hydrogen loss from EtCp on Mo(110) (EtCp_ad → cyclo[C(CH2CH2)CHCHCHCH]_ad + H_ad) by rev-vdW-DF2 (remark: this method missed its lab check) -> activation barrier from the adsorbed reactant 0.66 eV
cyclo[CH2CH2CH2CHCH]* → cyclo[CH2CH2CHCHCH]* + H* on Ru(0001) by rev-vdW-DF2 (remark: this method missed its lab check) -> activation barrier from the adsorbed reactant 0.23 eV, energy of the transition state relative to the gas-phase reactant -1.31 eV
*CH2C(O)CHCCHCH → *CH2C(O)CHCCHC + *H over Rh(111) by rev-vdW-DF2 (remark: this method missed its lab check) -> activation barrier from the adsorbed reactant 0.53 eV
Ti(CH3NCH2)* → Ti* + CH3NCH2* on the N/Ti-terminated (100) surface of TiN by optB88-vdW//rev-vdW-DF2 (remark: the same calculation in rev-vdW-DF2 missed its lab check) -> activation barrier from the adsorbed reactant 1.92 eV
conversion of Ir(C2H4)* to C2H4* and Ir* on the iodine-covered (3.9 atoms/nm²) (111) face of iridium, 1.03 nm² cell by r²SCAN+rVV10//rev-vdW-DF2 (remark: the same calculation in rev-vdW-DF2 missed its lab check on clean surfaces' barriers; DFT didn't follow the whole path) -> activation barrier from the adsorbed reactant 1.29 eV, reverse activation barrier from the separately adsorbed products 0.69 eV
*AlH2Cl → *AlHCl + *H over W(110) by RPBE//rev-vdW-DF2 -> activation barrier from the adsorbed reactant 0.03 eV, energy of the transition state relative to the gas-phase reactant -2.87 eV